DFT results

When CdBe₂SSe₂ (space group Cmc2₁, orthorhombic) is calculated with PET-MAD-S 1.6 (machine-learned potential), the shear modulus (Hill average) is 37.64 GPa, the Young's modulus (Hill average) is 95.91 GPa, the Poisson's ratio (Hill average) is 0.274, the longitudinal speed of sound in a polycrystal is 5.134 km/s, the transverse speed of sound in a polycrystal is 2.864 km/s and the elastic Debye temperature is 353.8 K.

We ran PET-OMAD-S (machine-learned potential) on SnHgAg₂Se₂Te₂ (space group Fmm2, orthorhombic) and found that its shear modulus (Hill average) is 11.70 GPa, its Young's modulus (Hill average) is 32.32 GPa, its Poisson's ratio (Hill average) is 0.382, its longitudinal speed of sound in a polycrystal is 3.057 km/s, its transverse speed of sound in a polycrystal is 1.337 km/s and its elastic Debye temperature is 144.5 K.

When ZrAlC2 (space group P4/mmm) is calculated with DFT (PBEsol), the bulk modulus is 198 GPa.

We ran r2SCAN meta-GGA on BeCdSSe (space group Pmn2₁, orthorhombic) (+2.4% biaxial strain in the (001) plane) and found that its lowest optical phonon at the zone centre (negative if imaginary) is 49.57 cm⁻¹, its mean electronic relative permittivity is 5.626 and its long-wavelength refractive index (mean over directions) is 2.372.

We ran r2SCAN meta-GGA on AuV₈ (space group I4/mmm, tetragonal) (+2% biaxial strain in the (001) plane, other dimensions held) and found that its density of states within about 0.2 eV of the Fermi level is 1.015 states/eV per atom, its energy relative to the unstrained cell is 14.30 meV/atom and its mean in-plane stress, positive in tension is 7.970 GPa.

We ran MS0 on Zr₃Te (space group Pm3̄m, cubic) (on the lattice of Ti3Te) and found that its density of states within about 0.2 eV of the Fermi level is 0.978 states/eV per atom.

We ran r2SCAN meta-GGA on CMo₂ (space group P3̄m1, trigonal) and found that its density of states within about 0.4 eV of the Fermi level is 0.511 states/eV per atom and its highest zone-centre vibration of the computed cell is 652.9 cm⁻¹.

When ordered In₀.₅Al₀.₅P (space group I4̄2d, tetragonal) (-3% biaxial strain in the (001) plane) is calculated with rVV10 (remark: without LO-TO splitting), the highest zone-center phonon frequency is 443 cm-1.